{"compound": "the reaction N2O* → NO* + N* on Ir(111) precovered with 1.9 (EtCp) per nm²", "system": "1.61 nm² cell", "method": "rev-vdW-DF2", "remark": "this method missed its lab check on clean surfaces' barriers; the layer rearranges into a lower form than its reference", "reverse barrier referenced to the products adsorbed separately [eV]": 1.65}
{"compound": "*CH3CH2OH → *CH3CHOH + *H on CO*-precovered Mo(110), 10.7 CO* nm⁻²", "system": "cell cross-section 1.12 nm^2", "method": "rev-vdW-DF2", "remark": "this method missed its lab check on clean surfaces' barriers; includes a transfer of charge that depends on the cell, and is probably overstated", "reverse barrier referenced to the products adsorbed separately [eV]": 1.11}